clean NiAl(110) surface, C atom (bonded to 2 H and 2 C) of intact adsorbed CpH, at a coverage of 1.08/nm² by PBEsol ΔSCF on r²SCAN+rVV10 geometries (remark: not checked against measurements) => core-level C 1s binding-energy shift (relative to C bonded to 2 H and 2 C in gaseous CpH, after adding the adsorbate-free surface's work function) -1.27 eV
monoclinic InGaZnO4 (IGZO) (P2/m, No. 10), Ga self-interstitial, Ga and Zn ordered in rows, charge +2, spin 1/2, about Cs symmetry, nucleus: O with 2 Ga at 1.93 to 2.03 Å and 2 In at 2.27 Å, 3.07 Å from the atom with the most spin by HSE06 (remark: this charge is never the stable one) => p-projected spin magnetization within the atom's PAW sphere 0.050 electrons
a-In–Ga–Zn–O with cation ratio In:Ga:Zn = 3:1:2, O atom (neighbours Ga at 1.85 Å (which has 3 O), Ga at 1.93 Å (4 O), Zn at 2.02 Å (4 O), Zn at 2.49 Å (5 O); 2.69 Å from the defect) at an O vacancy holding one H (charge +1; as H on metal; the missing O was bonded to 1 In, 1 Ga and 2 Zn; nearest metals Ga at 1.7 Å, In at 2.2 Å, Zn at 2.9 Å, Zn at 3.0 Å and Zn at 3.0 Å) by r²SCAN ΔSCF (remark: not checked against measurements; a learned potential made the glass; includes a lasting rearrangement of the glass; without the cell's charged background, about 0.2 eV higher per unit of positive charge) => ΔEB(O 1s) with respect to the pristine-film O average 0.46 eV
gaseous C(OH)2, name: dihydroxocarbon by ωB97M-V without VV10//ωB97X-D3(BJ) => magnitude of the dipole moment 0.58 D
Al on Ta's site in amorphous Ta4N, mean over sites by RPBE on r²SCAN geometries (remark: not checked against measurements; a learned potential made the glass; some hops differ from the host atom's; sites were chosen for an easy hop of the host's atom) => binding energy to a neighboring Ta vacancy (positive = attractive) 0.04 eV, ΔQ relative to Ta self-diffusion (ΔEm − Eb, vacancy mechanism, Eb > 0 for attraction) -0.39 eV
atomic O adsorbed on Mo/Si-terminated tetragonal MoSi2(110) by RPBE//rev-vdW-DF2 (remark: the same calculation in rev-vdW-DF2 missed its lab check) => ΔE_form (ref. H2O(g) and H2(g)) -0.60 eV
hydroxylated monoclinic-phase ZrO2 (-111), bridging OH site density 4.5 per nm², reaction O-Zr(NMe2)3* + O3 → O-Zr(NMe2)2(NMeCH2-OOOH)* (oxidant's insertion; following O-H* + Zr(NMe2)4 → O-Zr(NMe2)3* + HNMe2; the grafted Zr is bonded to two O of the surface), cell cross-section 1.33 nm² parallel to the surface by r²SCAN+rVV10 => change in the transition-state energy on including ZPE, versus separated reactants -0.09 eV, zero-point energy correction to the reaction energy from the separated reactants to the product 0.12 eV
clean (110) surface of rutile-phase TiO2 following HCl adsorption to a coverage of 1.7 molecules/nm², simulation cell with a 1.15 nm² cross-section parallel to the surface by rev-vdW-DF2//r²SCAN+rVV10 (remark: sensitive to the slab's thickness) => ΔE_vac vs. the unmodified surface (referenced to the potential deep in the slab) 0.19 eV
α-cristobalite SiO2(101) with single silanols (one OH per surface Si) at 4.9 per nm², reaction O-SiH(NMe2)2* + H2O + H2O → O-SiH(NMe2)(OH)* + HNMe2 + H2O (co-reactant's ligand exchange; following O-H* + SiH(NMe2)3 → O-SiH(NMe2)2* + HNMe2; the grafted Si is bonded to one O of the surface), cell cross-section 1.63 nm² parallel to the surface by transition-state theory on HSE06-D3(BJ)//r²SCAN+rVV10 (remark: r2SCAN+rVV10 missed its lab check on barriers; the products lie above the transition state) => log10 of the rate constant in s⁻¹ from the adsorbed state at 100 °C -4.1, log10 of the rate constant in s⁻¹ from the adsorbed state at 200 °C -1.0, log10 of the rate constant in s⁻¹ from the adsorbed state at 300 °C 1.0, log10 of the rate constant in s⁻¹ from the adsorbed state at 400 °C 2.4
a Si dangling bond (backed by two O and one Si) near the interface of SiO2 on Si(001) (model 2), 0.9 Å into the amorphous SiO2 from interface 1, total charge 0, reaction: Si-H + HF → Si-F + H2 by r²SCAN (remark: one path at one site in one model; the reactants have a lower arrangement; only H's modes are counted; not checked against measurements) => zero-point energy correction to the forward activation energy, with hydrogen -0.097 eV, ΔE_ZPE‡ (forward, D) -0.069 eV, zero-point vibrational energy correction to the reverse activation barrier, ordinary hydrogen (¹H) 0.081 eV, ZPE correction to the reverse activation energy (D) 0.057 eV, zero-point energy contribution to ΔE of reaction, with hydrogen -0.178 eV, zero-point energy contribution to ΔE of reaction, with deuterium -0.126 eV
gas-phase reaction HfCpCl3 + Si(NH2)4 → Hf(NH2)Cl3 + Si(NH2)3(cyclo[CHCHCHCHCH]), second reactant: a molecular model of an amino group; surface modeled: silicon nitride by ωB97X-D3(BJ) => r(Hf–N) for the bond formed in the first product 2.00 Å, Mayer bond order of the first product's new hafnium–nitrogen bond 1.21, first product's Hirshfeld charge on hafnium 0.70 e, interatomic distance R(Si-C) of the newly created bond in the second product 1.91 Å, Mayer bond order of the second product's new silicon–carbon bond 0.92, Hirshfeld charge on Si in the second product 0.45 e
aqueous cleavage of the Si-Si bond of SiH(OH)-SiH2 in the ring SiH(OH)(SiH2)4 (a cluster model of amorphous silicon) by F⁻, associative attack at 1 molar etchant, with 3 more water molecules included explicitly by PBE0-D3(BJ)/SMD//B3LYP-D4 (remark: this method missed its lab check) => ΔG(separated reactants → reactant complex) at 25 °C 24.0 kJ/mol, free energy of the Si–F bond-forming transition state TS1 relative to the isolated reactants at 25 °C 38.2 kJ/mol, free energy of intermediate 1 (adduct) at 25 °C with respect to the separated reactants 37.3 kJ/mol, free energy of the Si–Si cleavage transition state TS2 at 25 °C relative to the reactants at infinite separation 43.6 kJ/mol, Gibbs free energy of the second intermediate (bond cleaved, new group on the central atom) relative to the separated reactants at 25 °C 34.5 kJ/mol, Gibbs free energy of TS3 (H transfer) relative to the separated reactants at 25 °C 32.8 kJ/mol
amorphous indium-zinc oxide (1:1 In:Zn), Zn atom (neighbours O at 1.96, 1.97 and 2.01 Å; H at 1.75 Å; nearest metal Zn at 2.74 Å; 1.75 Å from the defect) at an O vacancy holding one H (charge +1; as H on metal; the missing O was bonded to 1 In and 3 Zn; nearest metals Zn at 1.9 Å, Zn at 2.0 Å, Zn at 2.2 Å, In at 2.4 Å and Zn at 3.0 Å) by HSE06 ΔSCF on r²SCAN geometries (remark: not checked against measurements; a learned potential made the glass; without the cell's charged background, about 0.2 eV higher per unit of positive charge) => ΔEB(Zn 2p) with respect to the pristine-film Zn average 0.47 eV
transition state of the gas-phase reaction MoOF4 + B(OH)(OSiH3)2 → MoO(OB(OSiH3)2)F3 + HF, singlet path; second reactant: a molecular model of boron's hydroxyl; surface modeled: silica by ωB97X-D3(BJ) => imag. freq. (abs. value) 698 cm^-1, Hirshfeld group charge Q of the atoms originating from the first reactant -0.05 e
all-amorphous Al2O3-on-In3GaZn2O8 stack, In atom (bonded to 4 O at 2.03 to 2.12 Å; 3.5 Å from the defect's centre; 4.9 Å into the amorphous In3GaZn2O8 from the interface) at an O vacancy with added 2 H (charge +2; 2.0 Å into the amorphous In3GaZn2O8 from the interface) in a stack by PBEsol ΔSCF on HSE06 geometries (remark: atoms' shifts narrowly missed their lab check; one small model of the interface; includes a wider rearrangement of the stack; the passivant doesn't stay bonded at the defect) => ΔEB(In 3d) relative to the same atom in the defect-free system 0.89 eV, In 3d initial-state shift referenced to the same atom without the defect 1.14 eV, final-state contribution to the In 3d core-level shift relative to the same atom without the defect -0.25 eV
tetragonal (P42/nmc) ZrO2 co-doped with 12.5 at.% Sc and 12.5 at.% Ta (cation basis), unstressed, disorder represented by a single Zr24Sc4Ta4O64 quasirandom cell by HSE06 (remark: not checked against measurements; the tetragonal cell is distorted, and is tetragonal only on average) => calculated band gap (counting any defect levels) 5.55 eV
Re on Zr(0001) in pseudomorphic registry by r²SCAN+rVV10 => lattice misfit of the film to the substrate, relative to the film's own hcp (0001) (positive = film under tensile strain) 17.5 %
gas-phase reaction Ge(NEt2)2 → Ge(NHEt)(NEt2) + C2H4 by CCSD(T)//PBE0-D3(BJ) (remark: not checked against measurements) => molar enthalpy of reaction, Δ_rH_m, at 298 K 55.4 kJ/mol
hexagonal AlN (aluminum nitride) (P6_3mc, No. 186), N recoil, WZ, PKA coordinated by 4 Al, 192 atoms, 0 K, recoil ≈3° off a bond axis and away from that neighbor, 68° to a PKA→bonded neighbor vector, 106° to c, impact parameter b = 1.4 Å for N 4.1 Å downrange, single run, E_PKA = 22.6 eV by HSE06 on r²SCAN geometries (remark: not checked against measurements) => maximum potential energy along the trajectory relative to the perfect crystal 17.56 eV
bare TiN(100) versus amorphous SiO2 with 4.1 OH per nm², initial uptake of tricarbonyl(1,3-cyclohexadiene)ruthenium after the inhibitor acetic acid (100 Pa; a layer with a one-molecule gap in each cell wherever it stays), precursor at 10 Pa by transition-state theory on rev-vdW-DF2//r²SCAN+rVV10 (no better than guessing on published processes) (remark: this method missed its lab check on sticking probabilities; first steps on ideal surfaces, not a film's selectivity; one patch of a glass that a learned potential made; the limits are for a further step that takes 1 s or no time; the slab has a lower form; this approach missed its lab check on selectivity; uptake on TiN(100) is rough) => log₁₀ of uptake rate on TiN(100) over SiO2 (lower limit, 150 °C) -1.5, upper bound on log10(r_TiN(100)/r_SiO2) at 150 °C 4.0
4L-WS2 in the AbA/BaB/AbA/BaB stacking configuration, stacking order: bottom → top, anions: uppercase by HSE06 on r²SCAN+rVV10 geometries (remark: not checked against measurements) => V_2 − V_1 (mean electrostatic potential at each layer's atoms, layers numbered from the bottom) 6.2 mV, V_3 − V_2 (mean electrostatic potential at each layer's atoms, layers numbered from the bottom) 0.0 mV, V_4 − V_3 (mean electrostatic potential at each layer's atoms, layers numbered from the bottom) -6.2 mV
BO on Si-terminated NbSi2(10-12) by optB88-vdW//rev-vdW-DF2 (remark: the same calculation in rev-vdW-DF2 missed its lab check) => formation energy relative to BH3(g), H2O(g) and H2(g) -1.87 eV
gaseous CH3CH2NHCH3 by PBE0-D3(BJ) => shortest C-H distance 1.090 Å, longest carbon-hydrogen bond length 1.10 Å, C-C distance 1.51 Å, R(C-N) 1.45 Å, R(N-H) 1.01 Å
one Mo atom on free-standing monolayer h-BN with a four-atom hole (one N and its three neighbours) whose 6 rim atoms are replaced by O, at the transition state for passing through by r²SCAN+rVV10 (remark: the top is a crossing of two electronic states) => sheet deformation energy 0.10 eV